First-principles data

Crystal, Case, Functional, Remark, Distance between the two bonded nitrogen atoms [Å], "Maximum harmonic wavenumber ν̃_max of the defect atoms, host held fixed [1/cm]", Mean QTAIM charge of those N atoms [e]
N₂ molecule at an interstitial site in amorphous InGaZnO with an In:Ga:Zn ratio of 2:1:2, "charge 0, as an N2 molecule, with N bonded to no metal, and N bonded to Zn at 2.41 Å", DFT-r2SCAN, a learned potential made the glass, 1.097, 2353, -0.06
N₂ molecule at an interstitial site in amorphous InGaZnO with an In:Ga:Zn ratio of 2:3:1, "charge: 0, species: N₂ molecule, metal–N bonds: none", DFT-r2SCAN, a learned potential made the glass, 1.095, 2371, -0.06
interstitial N₂ in a-InGaZnO₄ (cooling rate 270 K/ps), "charge 0, as an N2 molecule, with N bonded to In at 2.49 Å, and N bonded to no metal", DFT-r2SCAN, a learned potential made the glass, 1.095, 2369, -0.06
N₂ molecule at an interstitial site in amorphous InGaZnO with an In:Ga:Zn ratio of 3:1:1, "charge 0, as an N2 molecule, with N bonded to Zn at 2.47 Å, and N bonded to no metal", DFT-r2SCAN, a learned potential made the glass, 1.096, 2360, -0.06
an interstitial N2 molecule in amorphous Ga-Zn oxide (Ga:Zn = 1:1), "charge 0, as an N2 molecule, with N bonded to no metal, and N bonded to no metal", DFT-r2SCAN, a learned potential made the glass, 1.095, 2379, -0.04
N₂ interstitial in amorphous In-Zn oxide with a cation ratio of In:Zn = 1:3, "charge 0, as an N2 molecule, with N bonded to Zn at 2.23 Å, and N bonded to Zn at 2.38 Å", DFT-r2SCAN, a learned potential made the glass, 1.100, 2304, -0.08
an interstitial N2 molecule in amorphous In-Zn oxide (In:Zn = 5:1), "charge 0, as an N2 molecule, with N bonded to no metal, and N bonded to In at 2.61 Å", DFT-r2SCAN, a learned potential made the glass, 1.097, 2347, -0.06
N₂ molecule at an interstitial site in amorphous InGaZnO with an In:Ga:Zn ratio of 2:1:1, "charge 0, as an N2 molecule, with N bonded to Zn at 2.24 Å, and N bonded to no metal", DFT-r2SCAN, a learned potential made the glass, 1.096, 2358, -0.06
an interstitial N2 molecule in amorphous In-Zn oxide (In:Zn = 2:1), "charge 0, as an N2 molecule, with N bonded to Zn at 2.35 Å, and N bonded to Zn at 2.23 Å", DFT-r2SCAN, a learned potential made the glass, 1.095, 2357, -0.06
an interstitial N2 molecule in amorphous In2O3, "charge 0, as an N2 molecule, with N bonded to no metal, and N bonded to In at 2.58 Å", DFT-r2SCAN, a learned potential made the glass, 1.101, 2302, -0.07
an interstitial N2 molecule in amorphous In-Ga oxide (In:Ga = 3:1), "charge 0, as an N2 molecule, with N bonded to no metal, and N bonded to no metal", DFT-r2SCAN, a learned potential made the glass, 1.097, 2344, -0.06
N₂ molecule at an interstitial site in amorphous InGaZnO with an In:Ga:Zn ratio of 10:1:1, "charge 0, as an N2 molecule, with N bonded to Zn at 2.26 Å, and N bonded to no metal", DFT-r2SCAN, a learned potential made the glass, 1.094, 2385, -0.04